First-principles data

HSE06 predicts that the (010) face of YScInN₃ (Pmmn, #59) (11.8 Å film) has an ionization potential of 4.27 eV.
r²SCAN+rVV10 gives Fe(Ge) in ScGeNbO₆ (P4₂nm, #102) (25% Fe) a net spin moment of the cell of 4 μB and a largest spin moment on one atom of 3.259 μB.